We ran r2SCAN, from the optical spectrum on tetragonal VNbNdBaO₆ (P4̄2₁m) and found that its conduction-electron plasma energy is 1.94 eV.
When triclinic Bi₆Ba₈O₂₁ (P1̄) is calculated with r2SCAN, from the optical spectrum, the conduction-electron plasma energy is 1.11 eV.
When orthorhombic Mn₂CoN₃ (Imm2) is calculated with r2SCAN, from the optical spectrum, the conduction-electron plasma energy is 3.06 eV.
We ran r2SCAN+rVV10, from the optical spectrum on CaHf3S6 (I41/amd) and found that its conduction-electron plasma energy is 2.65 eV.